| compound | case | functional | remark | binding energy of occupied level 1, counted from the highest, with levels of like energy grouped [eV] | binding energy of occupied level 2, counted from the highest, with levels of like energy grouped [eV] | binding energy of occupied level 3, counted from the highest, with levels of like energy grouped [eV] | binding energy of occupied level 4, counted from the highest, with levels of like energy grouped [eV] | binding energy of occupied level 5, counted from the highest, with levels of like energy grouped [eV] | binding energy of occupied level 6, counted from the highest, with levels of like energy grouped [eV] |
|---|---|---|---|---|---|---|---|---|---|
| gaseous GeMeI2 | name: diiodo(methyl)germanium | G0W0@ωB97X-D3(BJ)//ωB97X-D3(BJ) | not checked against measurements | 8.3 | 9.6 | 9.9 | 9.9 | 10.3 | 10.8 |
| gaseous CuCl(OH2) | name: aquachlorocopper | G0W0@ωB97X-D3(BJ)//ωB97X-D3(BJ) | not checked against measurements | 9.1 | 9.2 | 10.2 | 10.8 | 11.4 | 15.7 |